[r2SCAN meta-GGA] ScWGe2 (space group Pnma): heat of formation = -0.40 eV/atom
[r2SCAN meta-GGA] orthorhombic Ir₄Si₃ (space group Pnma): heat of formation = -0.53 eV/atom